HISS+SOC gives an AuNiSb(110) slab (F4̄3m) (4.2 Å slab) (remark: doubtful: it includes the strain energy of another functional's geometry) a surface energy of 1.0 J m⁻².

r²SCAN predicts that a RhSbO₄(010) slab (P2₁/c) (4.6 Å slab) has a surface energy of 1.4 J m⁻².

GGA-PBEsol predicts that an Au₃Ag₂In(100) slab (Pmmn) (7.2 Å slab) has a surface energy of 0.9 J m⁻².

r²SCAN+SOC predicts that a Cs₃K₂AuAs₂(112̄0) slab (R3̄m) (6.0 Å slab) (remark: doubtful: it includes the strain energy of another functional's geometry) has a surface energy of 0.2 J m⁻².

GGA-PBEsol gives a La₂AsTe(112̄0) slab (R3̄m) (11.0 Å slab) a surface energy of 1.0 J m⁻².

r²SCAN predicts that an In₄GaAs₃Sb₂(010) slab (Cm) (8.7 Å slab) has a surface energy of 0.5 J m⁻².

DFT-LDA gives a Cs₂NaTiCl₆(110) slab (Fm3̄m) (14.6 Å slab) (remark: doubtful: it includes the strain energy of another functional's geometry) a surface energy of 0.3 J m⁻².

GGA-PBEsol predicts that a MgMo₄Ir₅(110) slab (P4/mmm) (7.8 Å slab) has a surface energy of 3.2 J m⁻².

r²SCAN-L predicts that a ZrIr₂Zn(110) slab (Fm3̄m) (6.6 Å slab) (remark: doubtful: it includes the strain energy of another functional's geometry) has a surface energy of 1.9 J m⁻².

HSE predicts that the (001) facet of strontium tellurate (SrTeO₄) (Pbcn) (7.6 Å slab) has a surface energy of 0.9 J m⁻².

PET-OMat-S (machine-learned potential) predicts that a La₃NTeSe(110) slab (P2₁/m) (11.4 Å slab) has a surface energy of 0.6 J m⁻².

HSE predicts that an AgCdAlTe₃(010) slab (Cm) (6.6 Å slab) has a surface energy of 0.3 J m⁻².

BEEF-vdW gives a hcp silver(101̄1) slab (P6₃/mmc) (6.6 Å slab) (remark: doubtful: it includes the strain energy of another functional's geometry) a surface energy of 0.8 J m⁻². Experiment gives Ag (Fm-3m) a mean surface energy of 1.12 J/m² (solid at melting point).

r²SCAN gives a Ti₃VC₂N₂(010) slab (C2/m) (4.5 Å slab) a surface energy of 3.2 J m⁻².

PET-OMat-S (machine-learned potential) predicts that a ZrPdGe(001) slab (Pnma) (15.4 Å slab) has a surface energy of 1.9 J m⁻².

PET-OMat-S (machine-learned potential) gives the (11-20) surface of Ca2LaAg2Ge2 (R-3m) (9.1 Å film) a surface energy of 0.8 J m⁻².

GGA-PBEsol predicts that the (100) facet of cesium uranate (Cs₂UO₄) (I4/mmm) (8.7 Å slab) has a surface energy of 0.5 J m⁻².

DFT-LDA gives the (010) surface of InGeTe3 (P21/m) (10.6 Å film) a surface energy of 0.4 J m⁻².

DFT-LDA gives the (11-20) surface of BaRhO6I (P312) (5.2 Å film) (remark: doubtful: it includes the strain energy of another functional's geometry) a surface energy of 0.6 J m⁻².

GAM gives a Mg₂Sc₂Ir₄B(101) slab (I4/mmm) (4.7 Å slab) (remark: doubtful: it includes the strain energy of another functional's geometry) a surface energy of 1.6 J m⁻².

r²SCAN+rVV10 gives a ScRh₃(311) slab (Pm3̄m) (5.8 Å slab) a surface energy of 2.7 J m⁻².

PET-OMat-S (machine-learned potential) predicts that a LiAuS₂(100) slab (C2/m) (10.1 Å slab) has a surface energy of 0.1 J m⁻².

GGA-PBEsol predicts that a LaAuGe(112̄0) slab (P6̄m2) (11.0 Å slab) has a surface energy of 1.2 J m⁻².

HSE gives the (11-20) surface of Mg3Ga (P-6m2) (4.8 Å film) (remark: doubtful: it includes the strain energy of another functional's geometry) a surface energy of 0.7 J m⁻².